First-principles data

When BHg2 [P4_2/mnm, #136] is calculated with PET-MAD-S 1.6 (machine-learned potential), the formation energy from the elements is 0.7 eV atom⁻¹. When Cu2Mg5O7 [C2/m, #12] is calculated with PBEsol, the net spin moment is 0.1 μ_B/atom. We ran PBE on AlLa2O6Sc [I4/m, #87] ((001) in-plane biaxial strain of +1.6%) and found that its calculated min. direct gap is 3.705 eV. When ordered Ga0.75Al0.25N [Cm, #8] ((100) in-plane biaxial strain of +2%) is calculated with PBE, the unit cell dimension a is 11.74 Å, the unit cell dimension b is 3.259 Å, the unit-cell parameter c is 5.643 Å, the crystallographic density D_x is 5.125 g/cc, the average nearest-neighbor distance ⟨d_NN⟩ is 1.953 Å and the d_min(Al–first shell) is 1.921 Å.